tetragonal Cu2MgGeSe4 (I-42m, tetragonal) by PET-MAD-S 1.6 (machine-learned potential) -> shear modulus (Hill average) 22.21 GPa, Young's modulus (Hill average) 59.23 GPa, elastic constant C11 77.18 GPa, elastic constant C12 52.60 GPa, elastic constant C13 49.70 GPa, elastic constant C33 75.13 GPa
rhombohedral magnesium scandium tin oxide (MgSc2SnO6) (R3, rhombohedral) by PBEsol -> shear modulus (Hill average) 77.79 GPa, Young's modulus (Hill average) 201.9 GPa, elastic constant C11 291.7 GPa, elastic constant C12 139.3 GPa, elastic constant C13 102.8 GPa
tetragonal Lu-Ru-Pt compound Lu3Ru2Pt (P4/mmm, tetragonal) by MACE-MPA-0 (machine-learned potential) -> shear modulus (Hill average) 51.43 GPa, Young's modulus (Hill average) 135.5 GPa, elastic constant C11 237.1 GPa, elastic constant C12 77.83 GPa, elastic constant C13 80.17 GPa, elastic constant C33 174.8 GPa
Mg3Zn2Se2Te3 (Imm2) by MACE-MPA-0 (machine-learned potential) -> shear modulus (Hill average) 16.34 GPa, Young's modulus (Hill average) 43.47 GPa, Poisson's ratio (Hill average) 0.330, longitudinal speed of sound in a polycrystal 3.944 km/s, transverse speed of sound in a polycrystal 1.986 km/s, elastic Debye temperature 213.8 K
orthorhombic TlOBr (Pmmn, orthorhombic) by rev-vdW-DF2 -> shear modulus (Hill average) 13.91 GPa, Young's modulus (Hill average) 35.94 GPa, Poisson's ratio (Hill average) 0.292
Pt3Fe4 (R3) by PET-OMat-S (machine-learned potential) -> shear modulus (Hill average) 55.27 GPa, Young's modulus (Hill average) 149.3 GPa, elastic constant C11 264.5 GPa, elastic constant C12 141.0 GPa, elastic constant C13 105.4 GPa, elastic constant C33 272.6 GPa
β-TeO3 by PET-MAD-S 1.6 (machine-learned potential) -> shear modulus (Hill average) 108.9 GPa, Young's modulus (Hill average) 247.2 GPa, elastic constant C11 228.8 GPa, elastic constant C12 -13.27 GPa, elastic constant C13 90.20 GPa, elastic constant C33 280.3 GPa
LaB6 (P4/mmm), on the lattice of PuB6 by SevenNet-l3i5 (machine-learned potential) -> shear modulus (Hill average) 90.22 GPa, Young's modulus (Hill average) 235.2 GPa, elastic constant C11 401.6 GPa, elastic constant C12 97.99 GPa, elastic constant C44 62.82 GPa, Poisson's ratio (Hill average) 0.303; vs measured: unstrained LaB6 (Pm-3m): Young's modulus 400 GPa, Poisson's ratio 0.2